## monoclinic ZrO2 in P2_1/c, Tc_Zr, charge 0, spin 3/2, about C1 symmetry, nucleus: Zr with 7 O at 2.05 to 2.26 Å, 3.19 Å from the atom with the most spin
r2SCAN on HSE06 geometries results
remark: hardly checked against measurements for such a metal; the isotropic part is numerically unsure by about 3 MHz; the isotropic part lacks core polarization; in a test radical the isotropic part was over 25% off the all-electron value
isotropic ⁹¹Zr hyperfine coupling a: -6.08 MHz

## ZrHfO4 in Pc, nearest-neighbor La_Zr–Ta_Hf pair, polar orthorhombic phase, Hf and Zr in alternate (001) planes, charge -1, spin 1/2, about C1 symmetry, nucleus: Zr with 7 O at 2.04 to 2.26 Å, 3.45 Å from the atom with the most spin
PBEsol on HSE06 geometries results
remark: hardly checked against measurements for such a metal; the isotropic part is numerically unsure by about 3 MHz; the isotropic part lacks core polarization
isotropic ⁹¹Zr hyperfine coupling a: -6.99 MHz